Crystal & Symmetry & Case & Functional & Remark & Substitution energy E_sub [eV] \\
\hline
RuB2 & Pmmn & N dopant on a B site, sublattice concentration 1/16 & r2SCAN & doubtful: it includes the strain energy of another functional's geometry & 1.35 \\
Pb3ZrTi2O9 & P4mm & F substituting for O (site 6 of 6), 1 in 18 & SevenNet-0 (machine-learned potential) & - & -0.59 \\
ordered Mg0.4Cd0.6Te & Cm & Hg dopant on a Cd site (site 2 of 3), sublattice concentration 1/9 & rSCAN & doubtful: it includes the strain energy of another functional's geometry & 0.75 \\
Zr4Ni2N & Fd-3m & Sn dopant on a Zr site (6-fold site), sublattice concentration 1/16 & PBEsol & - & -0.41 \\
NaS2 & I-42d & Se substituting for S (4-fold site), 1 in 16 & PBE & - & 0.10 \\
WMo2ReS8 & Pmm2 & Bi dopant on a Mo site (site 2 of 2), sublattice concentration 1/4 & PET-OMat-S (machine-learned potential) & doubtful: it includes the strain energy of another functional's geometry & 6.25 \\
Ga2AlAsSb2 & Imm2 & Sn substituting for Al, 1 in 5 & MS2 & doubtful: it includes the strain energy of another functional's geometry & 1.46 \\
NbTaAl6 & Cmmm & Cd substituting for Al (site 2 of 3), 1 in 24 & WC & doubtful: it includes the strain energy of another functional's geometry & 0.99 \\
Ag2Ta2S3Te3 & Amm2 & Cd substituting for Ag, 1 in 6 & r2SCAN & doubtful: it includes the strain energy of another functional's geometry & -0.18 \\
In2Ga3AlSb6 & Pmm2 & Ge dopant on a Sb site (site 2 of 4), sublattice concentration 1/12 & PBE & doubtful: it includes the strain energy of another functional's geometry & 0.61 \\
cubic ReO3 & - & vanadium dopant on a Re site, sublattice concentration 1/8 & r2SCAN & doubtful & -1.95 \\
ZrNbCN & P4/mmm & P dopant on a C site, ε_biaxial = +3.6%, strain plane (001) in the ordered-cell basis, doping level 1/8 & SevenNet-0 (machine-learned potential) & - & -0.02 \\
SiS2 & P21/c & B dopant on a Si site, sublattice concentration 1/12 & vdW-DF-cx & doubtful: it includes the strain energy of another functional's geometry & 1.79 \\
Zr2AlC MAX phase & - & S dopant on a C site, sublattice concentration 1/8 & PBEsol & - & -1.02 \\
ScNb3Re2 & Cm & Mg dopant on a Sc site, sublattice concentration 1/6 & PBE & - & 1.16 \\
Cd2SSe & P-4m2 & I substituting for S, under +3% of biaxial strain in the (001) plane, 1 in 8 & MACE-MPA-0 (machine-learned potential) & - & 0.41 \\
ordered In0.5Ga0.5Se0.5Te0.5 & R3m & I dopant on a Te site, sublattice concentration 1/7 & PBE+D3 & doubtful: it includes the strain energy of another functional's geometry & 0.67 \\
Sc2Ge2Te5 & P-3m1 & I dopant on a Te site (next to 3 Sc), sublattice concentration 1/20 & LDA & doubtful: it includes the strain energy of another functional's geometry & -0.53 \\
ordered ZnS0.5Se0.5 & P63mc & Cl dopant on a S site, sublattice concentration 1/8 & PET-OMat-S+D3(BJ) (machine-learned potential) & - & 0.73 \\
Co2PtPdSi2 & P-4m2 & In dopant on a Pd site, sublattice concentration 1/4 & SCAN & doubtful: it includes the strain energy of another functional's geometry & 1.62 \\
TiMoS2Te2 & P-6m2 & P dopant on a S site, sublattice concentration 1/8 & LDA & doubtful: it includes the strain energy of another functional's geometry & 1.16 \\
Mg2HgS2Se & P3m1 & Sb dopant on a Se site, sublattice concentration 1/4 & TPSS & doubtful: it includes the strain energy of another functional's geometry & 1.59 \\
SiGe2N4 & I-42d & Ga dopant on a Ge site, sublattice concentration 1/8 & SevenNet-l3i5+D3(BJ) (machine-learned potential) & - & 0.38 \\
ordered W0.75Mo0.25S2 & Pmm2 & Sb dopant on a S site (site 1 of 4), sublattice concentration 1/16 & PBE+rVV10L & doubtful: it includes the strain energy of another functional's geometry & 2.73 \\
ordered Sc0.5In0.25Ga0.25N & P21/m & Pb dopant on a Ga site, sublattice concentration 1/4 & PBEsol & - & 3.54 \\
C15 MgZn2 & Fd-3m & Sc dopant on a Mg site, sublattice concentration 1/8 & r2SCAN & - & -0.91 \\
Fe2CoNi5 & Pmmm & Cr dopant on a Fe site, sublattice concentration 1/8 & PBEsol & - & 0.63 \\
coesite (SiO2) & - & Al dopant on a Si site (site 2 of 2), sublattice concentration 1/8 & SevenNet-0 (machine-learned potential) & - & 2.05 \\
Pt3TeS3Se2 & Cm & Fe dopant on a Pt site (next to 3 S, 1 Se and 2 Te), sublattice concentration 1/9 & SevenNet-0 (machine-learned potential) & doubtful: it includes the strain energy of another functional's geometry & 0.07 \\
ordered HfS1.2Se0.8 & P3m1 & Y dopant on a Hf site (site 4 of 5), sublattice concentration 1/15 & PBE+D3(BJ) & - & 0.24 \\
ordered CdSe0.5Te0.5 & R3m & I dopant on a Te site, -1.2% equibiaxial strain in (0001) ∥ cubic {111}, replacing 1 in every 7 & PET-OMat-S (machine-learned potential) & - & 0.03 \\
LiBeAs & P4/nmm & P dopant on an As site, sublattice concentration 1/8 & PBEsol & - & -0.29 \\